| Crystal | Symmetry | Case | Method | Remark | Result |
|---|---|---|---|---|---|
| Ir | Fm-3m, No. 225 | step running along the [011] direction on the (100) facet, unreconstructed monolayer-high step modeled by a (7 -1 1) vicinal slab with 9.5 Å terraces, at the Ir site having 7 neighbors within a radius of 3.25 Å | PBEsol | - | displacement u_⊥ from the bulk lattice site (normal to the vicinal plane, positive outwards) -0.17 Å; average bond length change relative to bulk -2.3 %; occupied d-band center relative to the Fermi level -2.84 eV |
| AlNi | Pm-3m, No. 221 | (310) slab, topmost Al site, optimized 1×1 slab, 15.4 Å thick, cut between layers with spacing d = 0.90 Å, Ni + Al termination at both top and bottom | r2SCAN | r2SCAN probably overstates the clean faces' magnetism | atomic displacement along the outward surface normal from the bulk-truncated position -0.06 Å; in-plane displacement from the bulk position 0.11 Å; Bader charge 1.22 e; minimum Al-Ni distance 2.388 Å |
| AlRu | Pm-3m, No. 221 | ledge along [011] on the (100) surface terminated by the Al layer, unreconstructed, stoichiometric single-layer step, from vicinal (3 -1 1) with terrace width 6.3 Å, most stable edge termination in PBEsol at midpoint chemical potentials, its lowest-coordinated atom being 6-fold coordinated Al, for the 6-fold coordinated Al atom (3.09 Å cutoff) | PBEsol | - | displacement u_⊥ from the bulk lattice site (normal to the vicinal plane, positive outwards) -0.21 Å; average bond length change relative to bulk -2.2 % |
| Cu | Fm-3m, No. 225 | open [11-2] step on the (111) surface, unreconstructed monatomic step, vicinal (354) surface, terrace width 10.1 Å, averaged over Cu atoms with coordination number 9 (cutoff 3.03 Å) | PBEsol | - | displacement u_⊥ from the bulk lattice site (normal to the vicinal plane, positive outwards) -0.01 Å; average bond length change relative to bulk -0.5 %; occupied d-band center relative to the Fermi level -2.59 eV |
| NiSi₂ | - | B step edge (close-packed, triangular microfacet) on the (111) face, fluorite structure, unreconstructed, terrace ending in a whole Si-Ni-Si layer, one layer high, from the vicinal (110) surface with terraces 4.4 Å wide, second lowest-energy edge termination in PBEsol at midway chemical potentials, whose least coordinated atom is Ni with 4 neighbours, with 1 fewer Si atom per period than the crystal and its terraces would have, for the Si atom with 8 neighbours within 2.80 Å | PBEsol | - | displacement u_⊥ from the bulk lattice site (normal to the vicinal plane, positive outwards) 0.04 Å; average bond length change relative to bulk -0.2 % |
| NbC | Fm-3m | (211) surface, 15.6 Å slab, relaxed in the 1×1 cell, a cut that shares one atomic plane's atoms between the two sides, with C outermost on one side and Nb on the other, on the side cut with Nb outermost, for the Nb atom 0.85 Å below the outermost atom | r2SCAN | may depend on the slab's thickness; r2SCAN probably overstates the clean faces' magnetism | atomic displacement along the outward surface normal from the bulk-truncated position -0.14 Å; in-plane displacement from the bulk position 0.02 Å; Bader charge 1.03 e; minimum Nb-C distance 2.096 Å |
| Mo | Im-3m, No. 229 | kink in a step parallel to the [1-11] direction on the (110) facet, 7-fold coordinated Mo site (neighbors within 3.25 Å) on vicinal (11 7 -2) with 8.6 Å wide terraces and a kink–kink distance of 7.2 Å, no reconstruction | PBEsol | - | displacement u_⊥ from the bulk lattice site (normal to the vicinal plane, positive outwards) -0.23 Å; average bond length change relative to bulk -3.9 %; occupied d-band center relative to the Fermi level -2.13 eV |
| Al | Fm-3m, No. 225 | (311) slab, surface relaxed with 1×1 periodicity, 15.6 Å slab terminated at a 1.20 Å interplanar gap, Al lying 1.06 Å inward of the highest surface atom | r2SCAN | - | atomic displacement along the outward surface normal from the bulk-truncated position 0.05 Å; in-plane displacement from the bulk position 0.02 Å; Bader charge 0.09 e; shortest Al-Al interatomic distance 2.751 Å |